Computed values

We ran TASK on V_O near the Si2N2O/Si(001) interface (1.9 Å into the amorphous Si2N2O from interface 1, at a site bonded to 2 Si) (remark: one site in one model; shallow levels aren't counted) and found that its equilibrium charge state for any Fermi level position in the Si gap is 0.00 e.

When O interstitial near the interfaces of ZrO2 on SiO2 on Si(001) (2.3 Å into the amorphous SiO2 from interface 3, the second interface of SiO2 with ZrO2, bonded to 1 O + 1 Si at charge 0) is calculated with HSE (remark: one site in one model; shallow levels aren't counted), the equilibrium charge state for any Fermi level position in the Si gap is 0.00 e.